According to r²SCAN+rVV10, MoCl5 adsorbed on a full inhibitor layer of trichloro(propyl)silane (bound by Si(nPr)Cl3 → SiC3H7* + 3 Cl*; 2.0 per nm²) on bare Mo(110) (1.54 nm² cell) (remark: the inhibitors move aside, over an unknown barrier) has a shortest distance from the molecule's Cl to the surface's Mo of 2.47 Å, a height of the precursor's Mo above the undisturbed layer's top heavy atom of -2.2 Å and a net Bader charge of the adsorbed molecule of -1.33 e.